crystal & space group & method & result \\
\hline
SrRuGa$_{2}$ intermetallic & R$\bar{3}$m & DFT (r2SCAN) & electron occupation of the 4d subshell per ruthenium atom 7.7; centre of gravity of the occupied Ru 4d states with respect to the Fermi energy -1.72 eV; electron occupation of the 4s subshell per gallium atom 1.2; centre of gravity of the occupied Ga 4s states with respect to the Fermi energy -6.47 eV; electron occupation of the 4p subshell per gallium atom 2.3; centre of gravity of the occupied Ga 4p states with respect to the Fermi energy -2.71 eV \\
Y$_{2}$Pt$_{3}$ZnGa$_{4}$ intermetallic & P$\bar{4}$m2 & DFT (r2SCAN) & electron occupation of the 4s subshell per gallium atom 1.2; centre of gravity of the occupied Ga 4s states with respect to the Fermi energy -7.06 eV; electron occupation of the 4p subshell per gallium atom 2.4; centre of gravity of the occupied Ga 4p states with respect to the Fermi energy -3.38 eV \\
K3SbSe3S & R3c & r2SCAN+rVV10 & electron occupation of the 3p subshell per potassium atom 6.0; occupied K 3p band center relative to the valence band maximum -12.96 eV; electron occupation of the 5s subshell per antimony atom 1.4; occupied Sb 5s band center relative to the valence band maximum -9.91 eV; electron occupation of the 5p subshell per antimony atom 2.6; electron occupation of the 4p subshell per selenium atom 4.8 \\
bismuth rhodium telluride (BiRhTe) & Pmn2$_{1}$ & DFT (r2SCAN) & electron occupation of the 6s subshell per bismuth atom 1.8; centre of gravity of the occupied Bi 6s states with respect to the Fermi energy -11.24 eV; electron occupation of the 6p subshell per bismuth atom 3.0; centre of gravity of the occupied Bi 6p states with respect to the Fermi energy -3.22 eV; electron occupation of the 4d subshell per rhodium atom 8.4; centre of gravity of the occupied Rh 4d states with respect to the Fermi energy -2.81 eV \\
rubidium lithium tin oxide (Rb$_{2}$Li$_{14}$Sn$_{3}$O$_{14}$) & Immm & DFT (r2SCAN) & electron occupation of the 2p subshell per oxygen atom 5.3; occupied O 2p band center relative to the valence band maximum -1.38 eV \\
rubidium sodium uranium sulfide (Rb$_{3}$NaU$_{3}$S$_{8}$) & R$\bar{3}$m & r2SCAN+rVV10 & electron occupation of the 4p subshell per rubidium atom 6.0; occupied Rb 4p band center relative to the valence band maximum -11.64 eV; electron occupation of the 6d subshell per uranium atom 2.3; electron occupation of the 5f subshell per uranium atom 2.9; occupied U 5f band center relative to the valence band maximum -0.96 eV; electron occupation of the 3p subshell per sulfur atom 4.7 \\
copper chromium tin sulfide (CuCrSnS$_{4}$) & Imma & DFT (r2SCAN) & electron occupation of the 3d subshell per copper atom 9.7; occupied Cu 3d band center relative to the valence band maximum -1.65 eV; electron occupation of the 3d subshell per chromium atom 4.7; occupied Cr 3d band center relative to the valence band maximum -2.43 eV; electron occupation of the 5s subshell per tin atom 1.2; occupied Sn 5s band center relative to the valence band maximum -8.33 eV \\
Mg$_{2}$Ru$_{2}$Ga intermetallic & P4/mbm & DFT (r2SCAN) & electron occupation of the 4d subshell per ruthenium atom 7.7; centre of gravity of the occupied Ru 4d states with respect to the Fermi energy -2.16 eV; electron occupation of the 4s subshell per gallium atom 1.3; centre of gravity of the occupied Ga 4s states with respect to the Fermi energy -6.66 eV; electron occupation of the 4p subshell per gallium atom 2.5; centre of gravity of the occupied Ga 4p states with respect to the Fermi energy -2.89 eV \\
titanium niobium tin carbide (TiNbSnC) & P$\bar{3}$m1 & DFT (r2SCAN) & electron occupation of the 3d subshell per titanium atom 2.8; centre of gravity of the occupied Ti 3d states with respect to the Fermi energy -2.58 eV; electron occupation of the 4d subshell per niobium atom 4.2; centre of gravity of the occupied Nb 4d states with respect to the Fermi energy -3.31 eV; electron occupation of the 5s subshell per tin atom 1.4; centre of gravity of the occupied Sn 5s states with respect to the Fermi energy -7.93 eV \\
barium uranium vanadium oxide (Ba$_{2}$UVO$_{6}$) & R$\bar{3}$m & r2SCAN+U & electron occupation of the 5p subshell per barium atom 5.9; occupied Ba 5p band center relative to the valence band maximum -12.65 eV; electron occupation of the 6d subshell per uranium atom 1.7; occupied U 6d band center relative to the valence band maximum -4.64 eV; electron occupation of the 5f subshell per uranium atom 2.6; occupied U 5f band center relative to the valence band maximum -2.44 eV \\
Sn5AsTe4 & I4 & r2SCAN+rVV10 & electron occupation of the 5s subshell per tin atom 1.8; centre of gravity of the occupied Sn 5s states with respect to the Fermi energy -6.25 eV; electron occupation of the 5p subshell per tin atom 2.0; electron occupation of the 4s subshell per arsenic atom 1.7; centre of gravity of the occupied As 4s states with respect to the Fermi energy -10.58 eV; electron occupation of the 4p subshell per arsenic atom 3.6 \\
C$_{18}$H$_{24}$N$_{2}$O$_{4}$Pd & P$\bar{1}$ & r2SCAN+rVV10 & electron occupation of the 2p subshell per carbon atom 2.8; occupied C 2p band center relative to the valence band maximum -5.24 eV; electron occupation of the 2p subshell per oxygen atom 4.7; occupied O 2p band center relative to the valence band maximum -3.56 eV \\
copper selenide (Cu$_{2}$Se) & P42$_{1}$2 & DFT (r2SCAN) & electron occupation of the 3d subshell per copper atom 9.7; centre of gravity of the occupied Cu 3d states with respect to the Fermi energy -2.47 eV; electron occupation of the 4p subshell per selenium atom 4.7; centre of gravity of the occupied Se 4p states with respect to the Fermi energy -3.62 eV \\
lanthanum iridium telluride (La$_{4}$Ir$_{2}$Te) & R$\bar{3}$m & r2SCAN+rVV10 & electron occupation of the 5s subshell per tellurium atom 1.6; centre of gravity of the occupied Te 5s states with respect to the Fermi energy -11.27 eV; electron occupation of the 5p subshell per tellurium atom 4.5; centre of gravity of the occupied Te 5p states with respect to the Fermi energy -2.93 eV \\
calcium zinc germanide (Ca$_{3}$Zn$_{9}$Ge$_{2}$) & Immm & DFT (r2SCAN) & electron occupation of the 3d subshell per zinc atom 10; centre of gravity of the occupied Zn 3d states with respect to the Fermi energy -7.58 eV; electron occupation of the 4s subshell per germanium atom 1.8; centre of gravity of the occupied Ge 4s states with respect to the Fermi energy -8.63 eV; electron occupation of the 4p subshell per germanium atom 4.1; centre of gravity of the occupied Ge 4p states with respect to the Fermi energy -3.12 eV \\
ScNbMo14 & Cmmm, orthorhombic & DFT (r2SCAN) & electron occupation of the 3d subshell per scandium atom 2.0; centre of gravity of the occupied Sc 3d states with respect to the Fermi energy -1.71 eV; electron occupation of the 4d subshell per niobium atom 4.2; centre of gravity of the occupied Nb 4d states with respect to the Fermi energy -2.34 eV; electron occupation of the 4d subshell per molybdenum atom 5.2; centre of gravity of the occupied Mo 4d states with respect to the Fermi energy -2.63 eV \\
C$_{14}$H$_{10}$O$_{5}$ & P$\bar{1}$ & r2SCAN+rVV10 & electron occupation of the 2p subshell per carbon atom 2.6; occupied C 2p band center relative to the valence band maximum -5.58 eV; electron occupation of the 1s subshell per hydrogen atom 0.6; occupied H 1s band center relative to the valence band maximum -6.40 eV; electron occupation of the 2p subshell per oxygen atom 4.4; occupied O 2p band center relative to the valence band maximum -5.07 eV \\
LaMg$_{2}$Zn$_{2}$In$_{2}$ intermetallic & R$\bar{3}$m & DFT (r2SCAN) & electron occupation of the 5d subshell per lanthanum atom 2.6; centre of gravity of the occupied La 5d states with respect to the Fermi energy -1.92 eV; electron occupation of the 4f subshell per lanthanum atom 0.1; centre of gravity of the occupied La 4f states with respect to the Fermi energy -1.32 eV; electron occupation of the 3d subshell per zinc atom 10; centre of gravity of the occupied Zn 3d states with respect to the Fermi energy -7.52 eV \\
Sc$_{5}$AlSn$_{3}$ intermetallic & P6$_{3}$/mcm & DFT (r2SCAN) & electron occupation of the 5p subshell per tin atom 3.2; centre of gravity of the occupied Sn 5p states with respect to the Fermi energy -2.46 eV \\
SrLa intermetallic & R$\bar{3}$m & DFT (r2SCAN) & electron occupation of the 5d subshell per lanthanum atom 2.3; centre of gravity of the occupied La 5d states with respect to the Fermi energy -0.85 eV; electron occupation of the 4f subshell per lanthanum atom 0.1; centre of gravity of the occupied La 4f states with respect to the Fermi energy -0.64 eV \\
CsFe(SO$_{4}$)$_{2}$ & P$\bar{3}$m1 & r2SCAN+U & electron occupation of the 2p subshell per oxygen atom 5.0; occupied O 2p band center relative to the valence band maximum -2.90 eV \\
SrLa$_{3}$Al$_{2}$ intermetallic & Pmc2$_{1}$ & DFT (r2SCAN) & electron occupation of the 5d subshell per lanthanum atom 2.3; centre of gravity of the occupied La 5d states with respect to the Fermi energy -1.36 eV; electron occupation of the 4f subshell per lanthanum atom 0.1; centre of gravity of the occupied La 4f states with respect to the Fermi energy -0.87 eV; electron occupation of the 3p subshell per aluminum atom 2.4; centre of gravity of the occupied Al 3p states with respect to the Fermi energy -1.23 eV \\
CdBeO2 & Pna21 & DFT (r2SCAN) & electron occupation of the 4d subshell per cadmium atom 9.9; occupied Cd 4d band center relative to the valence band maximum -6.64 eV; electron occupation of the 2p subshell per oxygen atom 5.1; occupied O 2p band center relative to the valence band maximum -2.19 eV \\
thallium silver copper selenide (Tl$_{2}$AgCuSe$_{4}$) & I$\bar{4}$ & r2SCAN+rVV10 & electron occupation of the 6s subshell per thallium atom 1.3; centre of gravity of the occupied Tl 6s states with respect to the Fermi energy -6.71 eV; electron occupation of the 6p subshell per thallium atom 1.5; electron occupation of the 4d subshell per silver atom 9.8; centre of gravity of the occupied Ag 4d states with respect to the Fermi energy -3.74 eV; electron occupation of the 3d subshell per copper atom 9.7 \\
YMn2Si2C & P4/mmm, tetragonal & DFT (r2SCAN) & electron occupation of the 2p subshell per carbon atom 3.3; centre of gravity of the occupied C 2p states with respect to the Fermi energy -4.25 eV \\
Sr$_{2}$InSn$_{2}$ intermetallic & P4/mnc & DFT (r2SCAN) & electron occupation of the 5s subshell per indium atom 1.4; centre of gravity of the occupied In 5s states with respect to the Fermi energy -5.39 eV; electron occupation of the 5p subshell per indium atom 2.3; centre of gravity of the occupied In 5p states with respect to the Fermi energy -2.48 eV; electron occupation of the 5s subshell per tin atom 1.6; centre of gravity of the occupied Sn 5s states with respect to the Fermi energy -7.26 eV \\
BaVTeO$_{6}$ & P$\bar{3}$1c & DFT (r2SCAN) & electron occupation of the 5p subshell per barium atom 5.9; occupied Ba 5p band center relative to the valence band maximum -11.86 eV; electron occupation of the 3d subshell per vanadium atom 2.9; occupied V 3d band center relative to the valence band maximum -3.65 eV; electron occupation of the 5s subshell per tellurium atom 0.7; occupied Te 5s band center relative to the valence band maximum -10.58 eV \\
magnesium iridium boride (MgIr$_{4}$B$_{3}$) & Pmmm & DFT (r2SCAN) & electron occupation of the 5d subshell per iridium atom 7.9; centre of gravity of the occupied Ir 5d states with respect to the Fermi energy -3.79 eV; electron occupation of the 2p subshell per boron atom 2.5; centre of gravity of the occupied B 2p states with respect to the Fermi energy -5.26 eV \\
iron cobalt phosphide (FeCoP) & P4/nmm & DFT (r2SCAN) & electron occupation of the 3d subshell per iron atom 6.7; centre of gravity of the occupied Fe 3d states with respect to the Fermi energy -2.93 eV; electron occupation of the 3d subshell per cobalt atom 8.0; centre of gravity of the occupied Co 3d states with respect to the Fermi energy -2.44 eV; electron occupation of the 3p subshell per phosphorus atom 3.8; centre of gravity of the occupied P 3p states with respect to the Fermi energy -5.76 eV \\
zirconium titanium palladium phosphide (Zr$_{2}$TiPd$_{4}$P$_{4}$) & Pm & DFT (r2SCAN) & electron occupation of the 3p subshell per phosphorus atom 3.8; centre of gravity of the occupied P 3p states with respect to the Fermi energy -4.28 eV \\
Yb$_{5}$CuSn$_{3}$ intermetallic & P6$_{3}$/mcm & DFT (r2SCAN) & electron occupation of the 5s subshell per tin atom 1.2; centre of gravity of the occupied Sn 5s states with respect to the Fermi energy -7.06 eV; electron occupation of the 5p subshell per tin atom 2.9; centre of gravity of the occupied Sn 5p states with respect to the Fermi energy -1.61 eV \\
Sb$_{3}$O$_{4}$F & Cc & r2SCAN+rVV10 & electron occupation of the 2p subshell per fluorine atom 5.6; occupied F 2p band center relative to the valence band maximum -3.79 eV \\